Computed values

MoW3O12 in I4mm, tetragonal, +2.4% strain applied along the [100] axis | r2SCAN | cell length c 7.875 Å | density ρ 6.118 g/cm^3 | longest Mo bond length in the first coordination shell 1.940 Å | mean transverse strain ε_trans -0.474 %
CSe2 in P42/mnm, tetragonal | r2SCAN+D3(BJ) | computed bandgap energy 2.5 eV
Bi2SbGaSe6 in R3m | r2SCAN+D3(BJ) | volume 27 Å³ per atom
Mg5Na in P6/mmm, hexagonal | SevenNet-l3i5 (machine-learned potential) | formation enthalpy 0.1 eV/atom
Al5GaPBi2Sb3 in Cm, monoclinic | r2SCAN | directionally averaged hole effective mass (harmonic mean) 0.132 m₀
W2Si3C5 in Imm2, orthorhombic, ε = +3% along [010], all other strain components zero | mBEEF | electronic DOS in a window of about ±0.2 eV centered on the Fermi energy 0.369 states/eV per atom
Sn2Sb2Te5 in P-3m1, trigonal | r2SCAN+rVV10 | electron band mass 0.09 m₀
Ni10Pd4CoFe in C2/m, monoclinic, +0.5% strain applied along the [010] axis | HSE03 | net magnetic moment μ 0.9 μB per atom
VNaCsF2Br4 in I-4m2, tetragonal | r2SCAN (remark: doubtful) | electron band mass 7.98 m₀
Cs2NiTeO6 in P-3m1, at 12 GPa | r2SCAN | volume 15 Å³ per atom
Cd4Pb2Se3Te3 in Cm, monoclinic, P = 1.5 GPa | GW (G₀W₀@r2SCAN) | computed bandgap energy 1.6 eV
Sc4AsS4 in C2/m, monoclinic | PBEsol | formation enthalpy -1.9 eV/atom
GaRh8 in I4/mmm, tetragonal | PBEsol | electronic DOS in a window of about ±0.2 eV centered on the Fermi energy 1.509 states/eV per atom
Y2H2BrI3 in P-3m1, P-3m1 order with 20% unlike pairs | CAM-B3LYP (remark: doubtful: it includes the strain energy of another functional's geometry) | energy relative to the P3m1 ordering with 20% unlike pairs 0.068 meV per atom
Mo7V in P4/mmm, tetragonal | PET-OMat-S (machine-learned potential) | formation enthalpy -0.1 eV/atom
Co7Mn in Fm-3m, cubic | PBEsol | net magnetic moment μ 1.5 μB per atom
VClBr3 in Pmn21, orthorhombic, P = 1.5 GPa | LDA | net magnetic moment μ 0.2 μB per atom
CuLaP in P63/mmc, hexagonal, using the LaPdP cell parameters | PBEsol | bulk modulus B_0 79 GPa
MgZrPd2 in Cmmm, +1.5% biaxial strain in the (100) plane | PET-OMAD-S (machine-learned potential) (remark: doubtful: it relaxed to a cell whose proportions differ from the given one's by over 8%) | volume 17 Å³ per atom
SnGaLaCa in Amm2, orthorhombic | LDA | electronic DOS in a window of about ±0.2 eV centered on the Fermi energy 0.526 states/eV per atom | average band velocity magnitude at E_F 3.161 10⁵ m/s
Pd3Pt3Fe in Cm, monoclinic | PET-OMat-S (machine-learned potential) | frequency of the lowest Γ-point optical mode (negative values denote imaginary frequencies) 69.55 cm⁻¹
Hf2Si in I4/mcm, tetragonal, ε = +3% along [100], all other strain components zero | WC | electronic DOS in a window of about ±0.2 eV centered on the Fermi energy 0.421 states/eV per atom
TlZr5 in Amm2, orthorhombic | PBEsol | formation enthalpy 0.0 eV/atom
kesterite-type SnZnCu2Se4, ε = -3% along [100], all other strain components zero | r2SCAN (remark: doubtful: the gap is so narrow that the bands may be crossed or inverted) | computed minimum direct band gap 0.138 eV; vs experiment: unstrained SnZnCu2Se4 (kesterite, I-4): band gap = 1.0 eV (approximate value)
ZrTaHf6 in Amm2 | r2SCAN | density ρ 12.74 g/cm^3 | average nearest-neighbor distance 2.988 Å | cell length a 4.703 Å | unit-cell parameter b 7.873 Å | cell length c 9.455 Å | mean radius of the first coordination shell around the hafnium site 3.243 Å
Fe4ReV in F-43m, cubic | SevenNet-0 (machine-learned potential) | volume 11 Å³ per atom
In2SrO4 in Ama2, orthorhombic, biaxial ε_∥ = +1.5%, (001) plane | r2SCAN | cell length a 9.082 Å | unit-cell parameter b 9.527 Å | cell length c 5.829 Å | density ρ 5.021 g/cm^3 | average nearest-neighbor distance 2.103 Å | minimum first-shell coordination distance d_min of In 2.034 Å
PbGe4Se5 in Immm | r2SCAN | volume 24 Å³ per atom
In3Ir4Fe in P4/mmm, tetragonal, biaxial ε_∥ = +2.4%, (001) plane | LDA | electronic DOS in a window of about ±0.2 eV centered on the Fermi energy 0.548 states/eV per atom | spin polarization ratio near the Fermi energy -36.83 % | largest atomic spin magnetic moment 3.152 μ_B | atomic orbital magnetic moment (most magnetic element) 0.090 μ_B | strain energy per atom 9.380 meV per atom | average in-plane stress (tensile positive) 3.193 GPa
SrBa2Na3AsSb2 in Amm2, orthorhombic | PBEsol | volume 32 Å³ per atom
Ni5Co3Mn2 in P4/mmm, tetragonal, using the Mn2Pt3Ni5 cell parameters | r2SCAN | electronic DOS in a window of about ±0.2 eV centered on the Fermi energy 0.881 states/eV per atom | spin polarization ratio near the Fermi energy -70.01 % | largest atomic spin magnetic moment 3.812 μ_B
CoSr3C3P2N in Pm, monoclinic | PBEsol | electron band mass 1.80 m₀